SevenNet-l3i5 (machine-learned potential) gives a (010)-oriented Rh2O3(II)-type gallia surface (7.5-Å-thick slab) an E<sub>surf</sub> of 1.3 J m⁻².
DFT-PBEsol gives Sb substituting for Bi (6-fold site) in BiNbO4 (P-1) (1 in 4) a substitution energy of 0.2 eV.